DFT results

PBE gives the (001) surface of rutile TiO2 in P42/mnm (5.9 Å film) (remark: doubtful: it includes the strain energy of another functional's geometry) a surface energy of 0.85 J/m2. Measurements on TiO2 (rutile, P42/mnm) find a mean surface energy of 2.2 J/m² (calorimetry).
PET-MAD-S 1.6 (machine-learned potential) predicts that the AgCuAl(100) surface in Imm2, No. 44 (7.6 Å thick layer) (remark: doubtful) has a surface energy of 1.50 J/m2.
PBE predicts that the FeB-type titanium monosilicide(010) surface (3.6 Å thick layer) has a surface energy of 1.94 J/m2.
SevenNet-0+D3(BJ) (machine-learned potential) predicts that the rock salt caesium fluoride(110) surface in Fm-3m, No. 225 (12.6 Å thick layer) has a surface energy of 0.38 J/m2.
PBEsol gives the palladium(001) surface in Fm-3m, No. 225 (5.8 Å thick layer) a surface energy of 1.94 J/m2. As measured, Pd (fcc, Fm-3m) has a mean surface energy of 2.1 J/m².
MACE-MPA-0 (machine-learned potential) gives the KMnP(100) surface in P4/nmm, No. 129 (7.6 Å thick layer) (remark: not the ground state) a surface energy of 0.60 J/m2.
PBE gives the tetragonal gamma-lithium aluminium oxide(001) surface (4.7 Å thick layer) (remark: doubtful: it includes the strain energy of another functional's geometry) a surface energy of 1.61 J/m2.
PBE gives the (100) surface of tetragonal YOCl in P4/nmm (7.8 Å film) a surface energy of 0.63 J/m2.
LDA predicts that the InZrCN(110) surface in P4/mmm, No. 123 (7.0 Å thick layer) (remark: doubtful: it includes the strain energy of another functional's geometry) has a surface energy of 1.29 J/m2.
MACE-MPA-0 (machine-learned potential) predicts that the PdNiSi2(110) surface in Pmc21, No. 26 (8.8 Å thick layer) has a surface energy of 1.31 J/m2.
r²SCAN+rVV10 gives the copper(001) surface in Fm-3m, No. 225 (3.6 Å thick layer) (remark: doubtful: it includes the strain energy of another functional's geometry) a surface energy of 1.96 J/m2. In the lab, Cu (Fm-3m) shows a mean surface energy of 1.65 J/m² (solid-vapor).
PBE+D3 predicts that a (111)-oriented surface of cuprite (red copper oxide) (12.2 Å thick layer) (remark: doubtful: it includes the strain energy of another functional's geometry) has a surface energy of 1.09 J/m2.
r2SCAN predicts that the rock salt calcium monotelluride(001) surface in Fm-3m, No. 225 (9.4 Å thick layer) (remark: doubtful: it includes the strain energy of another functional's geometry) has a surface energy of 0.34 J/m2.
PBE gives the TaNbO5(100) surface in Pmn21, No. 31 (3.9 Å thick layer) a surface energy of 0.52 J/m2.
LAK gives the alpha-PbO2-type tin(IV) oxide(001) surface (5.3 Å thick layer) (remark: doubtful: it includes the strain energy of another functional's geometry) a surface energy of 1.65 J/m2.
LDA gives the CsTlClI(110) surface in P4mm, No. 99 (14.1 Å thick layer) (remark: doubtful: it includes the strain energy of another functional's geometry) a surface energy of 0.13 J/m2.